Computed values

## MnTe₂ (001) surface (Pa-3, no. 205), 12.6 Å slab
PET-OMat-S (machine-learned potential) results
surface energy per unit area: 0.51 J/m^2

## SnAg₂BaSe₄ (010) surface (I222, no. 23), 3.9 Å slab
r2SCAN+rVV10 results
remark: doubtful: it includes the strain energy of another functional's geometry
surface energy per unit area: 0.36 J/m^2

## NbTiC₂ (10-10) surface (R-3m, no. 166), 3.6 Å slab
DFT (PBE) results
surface energy per unit area: 2.80 J/m^2

## CdMgSe₂ (110) surface (I-42d, no. 122), 4.2 Å slab
MACE-MPA-0 (machine-learned potential) results
surface energy per unit area: 0.30 J/m^2

## WTi₃CN (010) surface (Imm2, no. 44), 4.3 Å slab
PET-OMat-S (machine-learned potential) results
surface energy per unit area: 1.81 J/m^2

## L12 Ni₃Ti (111) surface (Pm-3m, no. 221), 8.2 Å slab
DFT (PBEsol) results
surface energy per unit area: 2.43 J/m^2

## Ag2CuSn (P21/m), (010) surface, 9.1 Å film
PET-MAD-S 1.6 (machine-learned potential) results
surface energy per unit area: 0.81 J/m^2

## Al2SiO5 (Cmcm), (001) surface, 13.6 Å film
DFT (PBEsol) results
surface energy per unit area: 1.54 J/m^2